[r2SCAN+rVV10] polar orthorhombic (Pca21) HfO2 with Ba on 3.12% of the cation sites and compensating vacancies on 1.56% of the O sites, film orientation (001), biaxial strain 0%, alloy model: one Hf31BaO63 SQS, domain state: single, tensor axes: 1 = long axis, 3 = P direction from the fluorite reference (remark: not checked against measurements): piezoelectric constant e33 = -1.41 C/m², piezoelectric constant e31 = -1.58 C/m², piezoelectric constant e32 = -1.61 C/m², piezoelectric constant e15 = -0.25 C/m², piezoelectric constant e24 = 0.55 C/m²
[hybrid DFT (HSE06)] wurtzite-type GaN with lithium substituted on 12.5% and tantalum on 12.5% of the cation sites, zero external stress, random alloy modelled by one Ga36Li6Ta6N48 SQS, no domain walls (remark: not checked against measurements; functionals disagree widely): piezoelectric constant e33 = -0.37 C/m²
[r2SCAN+rVV10] polar orthorhombic (Pca21) Hf0.5Zr0.5O2 with Be on 3.12% of the cation sites and compensating vacancies on 1.56% of the O sites, (111) film at 0% biaxial strain, one quasi-random Zr16Hf15BeO63 cell, single domain, axis 1 the long one and 3 along the polarization as counted from fluorite (remark: not checked against measurements): piezoelectric constant e33 = -1.40 C/m², piezoelectric constant e31 = -1.39 C/m², piezoelectric constant e32 = -1.53 C/m², piezoelectric constant e15 = -0.20 C/m², piezoelectric constant e24 = 0.67 C/m²
[DFT-PBEsol] polar orthorhombic (Pca21) Hf0.5Zr0.5O2 with Ga on 6.25% of the cation sites and compensating vacancies on 1.56% of the O sites, fully relaxed, one Hf15Zr15Ga2O63 special quasirandom structure (SQS), single-domain, x_1 along the long axis and x_3 along P, with P referenced to fluorite (remark: not checked against measurements): piezoelectric constant e33 = -1.18 C/m², piezoelectric constant e31 = -1.39 C/m², piezoelectric constant e32 = -1.53 C/m², piezoelectric constant e15 = -0.24 C/m², piezoelectric constant e24 = 0.92 C/m²
[DFT (LDA)] polar orthorhombic (Pca21) Hf0.5Zr0.5O2 with Gd on 6.25% of the cation sites and compensating vacancies on 1.56% of the O sites, film orientation (111), biaxial strain 0%, alloy model: one Hf15Zr15Gd2O63 SQS, domain state: single, tensor axes: 1 = long axis, 3 = P direction from the fluorite reference (remark: not checked against measurements): piezoelectric constant e33 = -1.53 C/m², piezoelectric constant e31 = -0.93 C/m², piezoelectric constant e32 = -1.48 C/m², piezoelectric constant e15 = -0.10 C/m², piezoelectric constant e24 = 0.74 C/m²
[DFT-PBEsol] HfO2:(Al,Ta) in the polar Pca2₁ phase, on 6.25% and 6.25% of cation sites respectively, fully relaxed, one Hf28Al2Ta2O64 special quasirandom structure (SQS), single-domain, x_1 along the long axis and x_3 along P, with P referenced to fluorite (remark: not checked against measurements): piezoelectric constant e33 = -1.51 C/m², piezoelectric constant e31 = -2.27 C/m², piezoelectric constant e32 = -1.60 C/m², piezoelectric constant e15 = -0.39 C/m², piezoelectric constant e24 = 0.72 C/m²
[r2SCAN+rVV10] Hf0.5Zr0.5O2:(Ge,Ti) in the polar Pca2₁ phase, on 6.25% and 6.25% of cation sites respectively, fully relaxed, one Hf14Zr14Ge2Ti2O64 special quasirandom structure (SQS), single-domain, x_1 along the long axis and x_3 along P, with P referenced to fluorite (remark: not checked against measurements; functionals disagree widely): piezoelectric constant e33 = -2.22 C/m²
[r2SCAN+rVV10] polar orthorhombic (Pca21) Hf0.5Zr0.5O2 with Y on 12.5% of the cation sites and compensating vacancies on 3.12% of the O sites, fully relaxed, one Hf14Zr14Y4O62 special quasirandom structure (SQS), single-domain, x_1 along the long axis and x_3 along P, with P referenced to fluorite (remark: not checked against measurements; functionals disagree widely): piezoelectric constant e33 = -0.70 C/m²
[r2SCAN+rVV10] wurtzite-type AlN with zinc substituted on 16.7% and hafnium on 16.7% of the cation sites, (0001) film, ε_xx = ε_yy = 0%, single SQS cell (Al32Zn8Hf8N48), single ferroelectric domain (remark: not checked against measurements): piezoelectric constant e33 = 2.11 C/m², piezoelectric constant e31 = -0.66 C/m², piezoelectric constant e15 = -0.30 C/m², piezoelectric constant e31,f of a clamped film = -1.64 C/m²
[r2SCAN+rVV10] wurtzite AlN with Sr on 4.17% of the cation sites and Zr on 4.17% of the cation sites, stress-free, one quasi-random Al44Sr2Zr2N48 cell, single domain (remark: not checked against measurements): piezoelectric constant e33 = 1.69 C/m², piezoelectric constant e31 = -0.59 C/m², piezoelectric constant e15 = -0.36 C/m², piezoelectric constant e31,f of a clamped film = -1.17 C/m²
[r2SCAN+rVV10] wurtzite GaN alloyed with Y at 8.33% of the cation sites, (0001) film, ε_xx = ε_yy = +2%, single SQS cell (Ga44Y4N48), single ferroelectric domain (remark: not checked against measurements): piezoelectric constant e33 = 1.41 C/m², piezoelectric constant e31 = -0.33 C/m², piezoelectric constant e15 = -0.20 C/m², piezoelectric constant e31,f of a clamped film = -0.79 C/m²
[DFT (LDA)] polar orthorhombic (Pca21) Hf0.5Zr0.5O2 with Sr on 3.12% of the cation sites and compensating vacancies on 1.56% of the O sites, film orientation (001), biaxial strain +2%, alloy model: one Zr16Hf15SrO63 SQS, domain state: single, tensor axes: 1 = long axis, 3 = P direction from the fluorite reference (remark: not checked against measurements): piezoelectric constant e33 = -2.10 C/m², piezoelectric constant e31 = -2.06 C/m², piezoelectric constant e32 = -1.80 C/m², piezoelectric constant e15 = -0.41 C/m², piezoelectric constant e24 = 0.52 C/m²
[hybrid DFT (HSE06)] HfO2 in the polar orthorhombic Pca2_1 structure with La replacing 3.12% and Sc replacing 3.12% of the cations, charge-balanced by vacancies on 1.56% of the O sites, fully relaxed, one Hf30LaScO63 special quasirandom structure (SQS), single-domain, x_1 along the long axis and x_3 along P, with P referenced to fluorite (remark: not checked against measurements): piezoelectric constant e33 = -1.32 C/m², piezoelectric constant e31 = -1.77 C/m², piezoelectric constant e32 = -1.53 C/m², piezoelectric constant e15 = -0.32 C/m², piezoelectric constant e24 = 0.46 C/m²
[hybrid DFT (HSE06)] wurtzite GaN alloyed with In at 8.33% of the cation sites, zero external stress, random alloy modelled by one Ga44In4N48 SQS, no domain walls (remark: not checked against measurements): piezoelectric constant e33 = 0.81 C/m², piezoelectric constant e31 = -0.43 C/m², piezoelectric constant e15 = -0.30 C/m², piezoelectric constant e31,f of a clamped film = -0.64 C/m²
[hybrid DFT (HSE06)] ZrO2:(Sc,Mo) in the polar Pca2₁ phase, on 6.25% and 3.12% of cation sites respectively, fully relaxed, one Zr29Sc2MoO64 special quasirandom structure (SQS), single-domain, x_1 along the long axis and x_3 along P, with P referenced to fluorite (remark: not checked against measurements): piezoelectric constant e33 = -1.64 C/m², piezoelectric constant e31 = -2.54 C/m², piezoelectric constant e32 = -2.01 C/m², piezoelectric constant e15 = -0.42 C/m², piezoelectric constant e24 = 0.50 C/m²
[DFT-PBEsol] wurtzite-type AlN with beryllium substituted on 16.7% and silicon on 16.7% of the cation sites, zero external stress, random alloy modelled by one Al32Be8Si8N48 SQS, no domain walls (remark: not checked against measurements): piezoelectric constant e33 = 1.40 C/m², piezoelectric constant e31 = -0.47 C/m², piezoelectric constant e15 = -0.25 C/m², piezoelectric constant e31,f of a clamped film = -0.87 C/m²
[DFT (LDA)] wurtzite-type AlN with magnesium substituted on 16.7% and silicon on 16.7% of the cation sites, (0001) film, ε_xx = ε_yy = +3%, single SQS cell (Al32Mg8Si8N48), single ferroelectric domain (remark: not checked against measurements): piezoelectric constant e33 = 2.28 C/m², piezoelectric constant e31 = -0.48 C/m², piezoelectric constant e15 = -0.15 C/m², piezoelectric constant e31,f of a clamped film = -1.48 C/m²
[DFT (LDA)] polar orthorhombic (Pca21) Hf0.5Zr0.5O2 with Ga on 12.5% of the cation sites and compensating vacancies on 3.12% of the O sites, fully relaxed, one Hf14Zr14Ga4O62 special quasirandom structure (SQS), single-domain, x_1 along the long axis and x_3 along P, with P referenced to fluorite (remark: not checked against measurements): piezoelectric constant e33 = -1.62 C/m², piezoelectric constant e31 = -1.12 C/m², piezoelectric constant e32 = -1.81 C/m², piezoelectric constant e15 = -0.07 C/m², piezoelectric constant e24 = 0.77 C/m²
[DFT (LDA)] polar orthorhombic (Pca21) ZrO2 with Ce on 6.25% of the cation sites, film orientation (111), biaxial strain +3%, alloy model: one Zr30Ce2O64 SQS, domain state: single, tensor axes: 1 = long axis, 3 = P direction from the fluorite reference (remark: not checked against measurements): piezoelectric constant e33 = -2.03 C/m², piezoelectric constant e31 = -2.21 C/m², piezoelectric constant e32 = -2.39 C/m², piezoelectric constant e15 = -0.19 C/m², piezoelectric constant e24 = 1.03 C/m²
[hybrid DFT (HSE06)] polar orthorhombic (Pca21) Hf0.5Zr0.5O2 with Al on 3.12% of the cation sites and F on 1.56% of the anion sites, stress-free, one quasi-random Zr16Hf15AlO63F cell, single domain, axis 1 the long one and 3 along the polarization as counted from fluorite (remark: not checked against measurements): piezoelectric constant e33 = -1.37 C/m², piezoelectric constant e31 = -2.18 C/m², piezoelectric constant e32 = -1.64 C/m², piezoelectric constant e15 = -0.41 C/m², piezoelectric constant e24 = 0.55 C/m²
[hybrid DFT (HSE06)] wurtzite-type AlN with magnesium substituted on 16.7% and titanium on 16.7% of the cation sites, zero external stress, random alloy modelled by one Al32Mg8Ti8N48 SQS, no domain walls (remark: not checked against measurements): piezoelectric constant e33 = 1.86 C/m², piezoelectric constant e31 = -0.57 C/m², piezoelectric constant e15 = -0.22 C/m², piezoelectric constant e31,f of a clamped film = -1.43 C/m²
[hybrid DFT (HSE06)] wurtzite-type ZnO containing 2.08 at.% substitutional selenium on an anion basis, no external stress, supercell composition Zn48O47Se, one polar domain (remark: not checked against measurements): piezoelectric constant e33 = 1.15 C/m², piezoelectric constant e31 = -0.55 C/m², piezoelectric constant e15 = -0.43 C/m², piezoelectric constant e31,f of a clamped film = -1.09 C/m²
[DFT-PBEsol] wurtzite-type GaN with magnesium substituted on 25% and tantalum on 12.5% of the cation sites, zero external stress, random alloy modelled by one Ga30Mg12Ta6N48 SQS, no domain walls (remark: not checked against measurements): piezoelectric constant e33 = 1.24 C/m², piezoelectric constant e31 = -0.42 C/m², piezoelectric constant e15 = -0.26 C/m², piezoelectric constant e31,f of a clamped film = -0.92 C/m²
[r2SCAN+rVV10] wurtzite-type ZnO containing 8.33 at.% substitutional selenium on an anion basis, no external stress, supercell composition Zn48O44Se4, one polar domain (remark: not checked against measurements): piezoelectric constant e33 = 1.26 C/m², piezoelectric constant e31 = -0.59 C/m², piezoelectric constant e15 = -0.49 C/m², piezoelectric constant e31,f of a clamped film = -1.21 C/m²